Calculated properties

At the HSE level, substitutional Sb on the Si site paired with substitutional P on the Ge site (Sb_Si–P_Ge) in zinc-blende GeSi (an ordered alloy, charge +1, spin 1/2, about C3v symmetry, nucleus: Si with 4 Ge at 2.38 to 2.40 Å, 6.44 Å from the atom with the most spin, mean of 3 alike) (remark: rough, as it's sensitive to the k-mesh; the isotropic part lacks core polarization) shows a smallest-magnitude principal value of the ²⁹Si hyperfine tensor of -14.6 MHz, a ²⁹Si principal hyperfine coupling constant (intermediate in magnitude) of -16.0 MHz and a ²⁹Si HF tensor principal value A_ii (largest in magnitude) of -19.0 MHz.

According to HSE, substitutional Ti on the Si site paired with substitutional O on the C site (Ti_Si–O_C) in 4H-carborundum (4H polytype, charge +1, spin 1/2, on the hexagonal site of C and the quasi-cubic site of Si, about Cs symmetry, nucleus: Si with 4 C at 1.86 to 1.91 Å, 3.24 Å from the atom with the most spin) (remark: the isotropic part lacks core polarization) has a smallest-magnitude principal value of the ²⁹Si hyperfine tensor of -38.6 MHz, a ²⁹Si principal hyperfine coupling constant (intermediate in magnitude) of -38.7 MHz and a ²⁹Si HF tensor principal value A_ii (largest in magnitude) of -43.8 MHz.

At the HSE level, substitutional Ir on the Si site (Ir_Si) in β-trisilicon tetranitride (charge -2, spin 1/2, about C1 symmetry, nucleus: Si with 4 N at 1.63 to 1.75 Å, 3.16 Å from the atom with the most spin) (remark: the ground state is unsure; the isotropic part lacks core polarization) shows a smallest-magnitude principal value of the ²⁹Si hyperfine tensor of -6.06 MHz, a ²⁹Si principal hyperfine coupling constant (intermediate in magnitude) of -6.70 MHz and a ²⁹Si HF tensor principal value A_ii (largest in magnitude) of -9.52 MHz.

According to HSE, substitutional Y on the Zr site paired with substitutional N on the O site (Y_Zr–N_O) in zircon-type ZrSiO4 (charge 0, spin 1, about Cs symmetry, nucleus: Si with 3 O at 1.58 to 1.60 Å and 1 N at 1.78 Å, 1.78 Å from the atom with the most spin) (remark: the isotropic part lacks core polarization) has a smallest-magnitude principal value of the ²⁹Si hyperfine tensor of 24.4 MHz, a ²⁹Si principal hyperfine coupling constant (intermediate in magnitude) of 25.4 MHz and a ²⁹Si HF tensor principal value A_ii (largest in magnitude) of 25.5 MHz.

According to HSE, substitutional Si on the B site paired with substitutional O on the N site (Si_B–O_N) in h-boron nitride (at the measured lattice, charge +1, spin 1/2, about Cs symmetry, nucleus: Si with 2 N at 1.68 Å and 1 O at 1.75 Å, part of the defect and with the most spin) (remark: the isotropic part lacks core polarization) has a smallest-magnitude principal value of the ²⁹Si hyperfine tensor of -1031 MHz, a ²⁹Si principal hyperfine coupling constant (intermediate in magnitude) of -1032 MHz and a ²⁹Si HF tensor principal value A_ii (largest in magnitude) of -1219 MHz.

According to HSE, substitutional Si on the Hf site paired with substitutional Nb on the Hf site (Si_Hf–Nb_Hf) in baddeleyite-type hafnium(IV) oxide (charge 0, spin 1/2, about C1 symmetry, nucleus: Si with 4 O at 1.64 to 1.72 Å, part of the defect, 3.81 Å from the atom with the most spin) (remark: the isotropic part lacks core polarization) has a smallest-magnitude principal value of the ²⁹Si hyperfine tensor of -0.54 MHz, a ²⁹Si principal hyperfine coupling constant (intermediate in magnitude) of -0.55 MHz and a ²⁹Si HF tensor principal value A_ii (largest in magnitude) of -1.46 MHz.

At the HSE level, a vacancy of Si in HfSiO4 (I41/amd) (charge +2, spin 2, about Cs symmetry, nucleus: Si with 5 O at 1.65 to 1.86 Å, part of the defect, 3.28 Å from the atom with the most spin) (remark: a lower, rearranged state exists; the state is in doubt; the isotropic part lacks core polarization) shows a smallest-magnitude principal value of the ²⁹Si hyperfine tensor of 9.98 MHz, a ²⁹Si principal hyperfine coupling constant (intermediate in magnitude) of 10.3 MHz and a ²⁹Si HF tensor principal value A_ii (largest in magnitude) of 10.4 MHz.

According to HSE, substitutional Mn on the Si site (Mn_Si) in orthorhombic disilicon dinitride oxide (Si2N2O) (Cmc21) (charge -2, spin 5/2, about C1 symmetry, nucleus: Si with 1 O at 1.64 Å and 3 N at 1.64 to 1.75 Å, 3.0 Å from the atom with the most spin) (remark: the isotropic part lacks core polarization) has a smallest-magnitude principal value of the ²⁹Si hyperfine tensor of -2.98 MHz, a ²⁹Si principal hyperfine coupling constant (intermediate in magnitude) of -3.27 MHz and a ²⁹Si HF tensor principal value A_ii (largest in magnitude) of -4.72 MHz.

At the HSE level, a Ca interstitial defect (Ca_i) in elemental silicon (Si) (charge 0, spin 1, about C3v symmetry, nucleus: Si with 4 Si at 2.31 to 2.49 Å and 1 Ca at 2.56 Å, 2.56 Å from the atom with the most spin, mean of 3 alike) (remark: probably depends on the cell's size; the isotropic part lacks core polarization) shows a smallest-magnitude principal value of the ²⁹Si hyperfine tensor of -44.8 MHz, a ²⁹Si principal hyperfine coupling constant (intermediate in magnitude) of -45.0 MHz and a ²⁹Si HF tensor principal value A_ii (largest in magnitude) of -47.9 MHz.

At the HSE level, a missing O atom paired with substitutional Si on the Zr site (v_O–Si_Zr) in baddeleyite (zirconium(IV) oxide) (charge +1, spin 1/2, on the O site with 3 Zr at a mean 2.09 Å, about C1 symmetry, nucleus: Si with 4 O at 1.66 to 1.70 Å, part of the defect, 3.36 Å from the atom with the most spin) (remark: this charge is never the stable one; the isotropic part lacks core polarization) shows a smallest-magnitude principal value of the ²⁹Si hyperfine tensor of -3.87 MHz, a ²⁹Si principal hyperfine coupling constant (intermediate in magnitude) of -4.12 MHz and a ²⁹Si HF tensor principal value A_ii (largest in magnitude) of -4.89 MHz.